First-principles data

1. In2N7Sc5 (space group C2/m, #12), C2/m ordered phase, 33% dissimilar pairs: RPBE (remark: doubtful: it includes the strain energy of another functional's geometry) energy relative to the C2/m order with 38% unlike pairs -0.129 meV/atom
2. Hf2N7Zr5 (space group C2/m, #12), C2/m ordered phase, 48% dissimilar pairs: PET-OMat-S (machine-learned potential) energy relative to the C2/m order with 38% unlike pairs 0.920 meV/atom